First-principles data

Compound & Space group & System & Method & Remark & Result & measured \\
\hline
gamma-Ni31Si12 & - & - & r²SCAN & - & compression modulus 223 GPa & - \\
Cd5TeS4 & I-4 & - & DD-r2SCANH with spin-orbit coupling & - & computed band gap 2.2 eV & CdS0.8Te0.2 (alloy, wurtzite, P63mc): optical gap = 2.0 eV (film, direct allowed transition, optical transmission) \\
Rb3NbO8 & I-42m & - & r2SCAN+rVV10 & - & enthalpy of formation -1.6 eV per atom & - \\
CuSi2P3 & Cc & - & r2SCAN+rVV10 & - & compression modulus 108 GPa & - \\
Ti8Sb & I4/mmm & (110) surface & r²SCAN & - & specific surface energy 1.6 J/m2 & - \\
Sb3Te2Se2(001) surface & C2/m & - & r2SCAN+rVV10 & - & work function Φ 4.1 eV & - \\
In4AsP3 & Amm2 & gap: HSE06, wavelength: 589, thickness: 500 & an independent-particle absorption spectrum (r2SCAN, shifted to HSE06's gap) & - & computed absorption onset offset E_onset − Eg 0.07 eV; n at 589 nm 3.51; 589 nm birefringence 0.013 & - \\
Sm3SbO3 & C2/m & - & r²SCAN & - & compression modulus 101 GPa & - \\
CuKTe & P6_3/mmc & - & r²SCAN & - & magnetization M 0.0 μB/atom & - \\
V2Hf2C3(001) surface & C2/m & - & r²SCAN & - & work function Φ 4.0 eV & - \\
InCuSiS4 & I-4 & - & r²SCAN & - & density ρ 3.64 g/cm3; E_hull (compound itself excluded from the hull) -7 meV atom⁻¹; cohesive energy 3.95 eV per atom & - \\
Mg11Mn2O13 & Immm & (011) surface & the study of adsorption in HSE06 (starting from r2SCAN's structures) & on one of two sides that nearly tie & ΔE_ads(OH) at the HSE06 level -0.75 eV & - \\
CdMgGe2N4 & Pc & - & HSE & - & magnetization M 0.0 μB/atom & - \\
Cu2InBSe4 & I-42m & - & r2SCANh & - & cell volume per atom 20 Å3/atom & - \\
InAl3As4 & P-43m & - & r²SCAN & - & ε_static (point-charge screening) 11.2 & - \\
monoclinic InGaO3 & C2/m & - & r2SCAN+rVV10 & - & compression modulus 156 GPa & - \\
Tb3NS3 & Pnma & - & r2SCAN+rVV10 & - & CB to CB+1 separation ΔE at the CBM k-point 0.54 eV; smallest energy separation to the next band among states near the valence band maximum 0.00 eV; minimum eigenvalue of the hole effective-mass tensor 0.75 m_0; mh* along the heaviest direction 2.16 m_0; energy separation between the VBM and the opposite-spin valence band edge 0.00 eV; vertical energy spacing from the valence band edge to the next band below 0.07 eV & - \\
Ba2CuAs2O8 & C2/m & - & HSE & - & enthalpy of formation -2.0 eV per atom & - \\
Zn16Tl15Li16KS32 & P1 & - & r²SCAN & - & cell volume per atom 21 Å3/atom & - \\
PtPbTe3 & P2_1/m & spin-restricted & r2SCAN+rVV10 & - & cell volume per atom 29 Å3/atom & - \\
SnInCo2 & Fm-3m & - & r²SCAN & - & G-modulus 61 GPa; Young's modulus 159 GPa & - \\
Ru4Ir3 & R-3m & - & r²SCAN & - & enthalpy of formation 0.0 eV per atom & - \\
Sn2La5Ge(201) surface & Pbam & - & r2SCAN+rVV10 & - & work function Φ 3.3 eV & - \\
CoSc4As & P4/mcc & - & r²SCAN & - & enthalpy of formation -0.5 eV per atom & - \\